DFT results

At the WC level, F8 Pb1 Sn3 in Pm-3m (remark: doubtful: it includes the strain energy of another functional's geometry) shows a mixing enthalpy with respect to Fm-3m PbF2 and Fm-3m SnF2 of 0.348 meV atom⁻¹.